With transition-state theory on rev-vdW-DF2//r2SCAN+rVV10, we obtain for the reaction [C4H9S]* + Si2Cl6 → Cl* + [C4H9S]Si(SiCl3)Cl2 at a full inhibitor layer of butanethiol (bound by BuSH → C4H9S* + ½ H2; 5.6 per nm²) on clean TiN(100) (1.78 nm² supercell, gas pressure 10 Pa) (remark: not checked against measurements; from a constrained structure, not a true saddle; the reference layer relaxed to a lower form; the top may be a constrained point on the way into the layer; with estimated vibrations) an Arrhenius activation energy for reaction from the adsorbed state (400 °C) of 3.57 eV, a log10(k/s⁻¹) from the adsorbed state at 400 °C of -14.9 and a log10 of the reactive sticking probability at 400 °C of -30.4. Calculations on the reaction Ru(tmm)(CO)3 → C7H5O3Ru* + H* (by C-H scission; Ru(tmm)(CO)3 = tricarbonyl(trimethylenemethane)ruthenium) at a full inhibitor layer of (tert-butyl)(dimethylamino)dimethylsilane (bound by SiMe2(tBu)(NMe2) → SiC8H20N* + ½ H2; 1.9 per nm²) on bare Ru(0001) slab (1.57 nm² supercell, gas pressure 10 Pa) with transition-state theory on rev-vdW-DF2//r2SCAN+rVV10 (remark: not checked against measurements; an unconfirmed saddle; the inhibitors move aside, over an unknown barrier; with estimated vibrations) yield an Arrhenius activation energy for reaction from the adsorbed state (250 °C) of 1.53 eV, a log10(k/s⁻¹) from the adsorbed state at 250 °C of -2.3, a log10 of the back-reaction rate constant in s⁻¹ at 250 °C of 3.5 and a log10 of the reactive sticking probability at 250 °C of -15.7. With transition-state theory on optB88-vdW//r2SCAN+rVV10, we obtain for the reaction [C4H12NSi]* + CoCp(CO)2 → [C4H12NSi]Co(C5H5)(CO)* + CO (CoCp(CO)2 = dicarbonyl(cyclopentadienyl)cobalt) at a full inhibitor layer of bis(dimethylamino)dimethylsilane (bound by SiMe2(NMe2)2 + H* → SiC4H12N* + C2H7N; 2.1 per nm²) on amorphous SiO2 with 4.1 OH per nm² (1.45 nm² cell, gas at 10 Pa) (remark: not checked against measurements; one patch of a glass that a learned potential made; the slab has a lower form; with estimated vibrations) an Arrhenius activation energy for reaction from the adsorbed state (250 °C) of 2.07 eV, a log10(k/s⁻¹) from the adsorbed state at 250 °C of -7.1, a log10 of the back-reaction rate constant in s⁻¹ at 250 °C of 11.7, an Arrhenius-form activation energy for release of the gaseous product from the surface at 250 °C of 0.22 eV, a base-10 logarithm of the product desorption rate constant in s⁻¹ at 250 °C of 12.7 and a log10 of the reactive sticking probability at 250 °C of -17.3. Calculations on the reaction Ru(tmm)(CO)3 → RuC7H6O3* (in which the surface's O-H bond parts; Ru(tmm)(CO)3 = tricarbonyl(trimethylenemethane)ruthenium) at a full inhibitor layer of butanethiol (bound by BuSH + OH* → C4H9S* + H2O; 5.8 per nm²) on hydroxylated (0001) surface of hexagonal La2O3 with 10.0 OH groups per nm² (1.20 nm² supercell, gas pressure 10 Pa) with transition-state theory on optB88-vdW//r2SCAN+rVV10 (remark: not checked against measurements; from a constrained structure, not a true saddle; the slab has a lower form; the surface has many forms, and lower ones may exist; with estimated vibrations) yield an Arrhenius activation energy for reaction from the adsorbed state (250 °C) of 5.96 eV, a log10(k/s⁻¹) from the adsorbed state at 250 °C of -45.1 and a log10 of the reactive sticking probability at 250 °C of -59.2. Calculations on the reaction Hf(NMe2)4 → HfC8H24N4(H)* (in which the surface's O-H bond parts, with what it took from the surface in brackets; Hf(NMe2)4 = tetrakis(dimethylamido)hafnium) at a full inhibitor layer of p-toluidine (bound by toluidine + OH* → C7H8N* + H2O; 4.2 per nm²), less one molecule per cell, on amorphous HfO2 surface with an OH density of 6.7 nm⁻² (1.19 nm² supercell, gas pressure 10 Pa) with transition-state theory on ωB97M-V//r2SCAN+rVV10 (remark: not checked against measurements; one patch of a glass that a learned potential made; with estimated vibrations) yield an Arrhenius activation energy for reaction from the adsorbed state (250 °C) of 0.61 eV, a log10(k/s⁻¹) from the adsorbed state at 250 °C of 3.2, a log10 of the back-reaction rate constant in s⁻¹ at 250 °C of 10.7 and a log10 of the forward turnover frequency in s⁻¹ at 250 °C, neglecting the reverse reaction of -2.1. With transition-state theory on rev-vdW-DF2//r2SCAN+rVV10, we obtain for the reaction Hf(NMe2)4 → C8H23HfN4* + H* (by C-H scission, on the surface's metal atoms; Hf(NMe2)4 = tetrakis(dimethylamido)hafnium) at a full inhibitor layer of aniline (bound by aniline → C6H6N* + ½ H2; 3.9 per nm²) on bare cubic TaN(100), distorted (1.54 nm² supercell, gas pressure 10 Pa) (remark: not checked against measurements; from a constrained structure, not a true saddle; its electronic state is in doubt; the ideal slab's distortion is peculiar to this cell; with estimated vibrations) an Arrhenius activation energy for reaction from the adsorbed state (250 °C) of 2.56 eV, a log10(k/s⁻¹) from the adsorbed state at 250 °C of -18.1 and a log10 of the reactive sticking probability at 250 °C of -32.0. With transition-state theory on r2SCAN+rVV10, we obtain for the reaction [C4H9S]* + Hf(MeCp)2Me2 → Me* + [C4H9S]Hf(MeCp)2Me (Hf(MeCp)2Me2 = dimethylbis(methylcyclopentadienyl)hafnium) at a full inhibitor layer of butanethiol (bound by BuSH → C4H9S* + ½ H2; 6.1 per nm²) on bare W(110) slab (1.48 nm² supercell, gas pressure 10 Pa) (remark: not checked against measurements; a structure isn't fully relaxed; an inhibitor lifts off the surface, over an unknown barrier; from a constrained structure, not a true saddle; with estimated vibrations) an Arrhenius activation energy for reaction from the adsorbed state (250 °C) of 4.91 eV, a log10 of the pre-exponential factor for the reaction from the adsorbed state in s⁻¹ at 250 °C of 11.3, a log10(k/s⁻¹) from the adsorbed state at 250 °C of -36.0 and a log10 of the reactive sticking probability at 250 °C of -50.5. With transition-state theory on HSE06-D3(BJ)//r2SCAN+rVV10, we obtain for the reaction Ru(C5H5)(C5H4)* + H2 → RuH(C5H4)* + CpH on wurtzite CoO(0001) with 5.7 bridging OH per nm² (a model of cobalt's native oxide), carrying the product of RuCp2 → C10H9Ru* + H* (by C-H scission, and then H2O leaves to the gas, taking the surface's OH with it) (1.40 nm² supercell, gas pressure 10 Pa) (remark: not checked against measurements; the precursor's own reaction is doubtful) an Arrhenius activation energy for reaction from the adsorbed state (250 °C) of 1.96 eV, a log10(k/s⁻¹) from the adsorbed state at 250 °C of -7.7, a log10 of the back-reaction rate constant in s⁻¹ at 250 °C of 12.5, an Arrhenius-form activation energy for release of the gaseous product from the surface at 250 °C of 1.04 eV, a base-10 logarithm of the product desorption rate constant in s⁻¹ at 250 °C of 7.8 and a log10 of the reactive sticking probability at 250 °C of -25.1.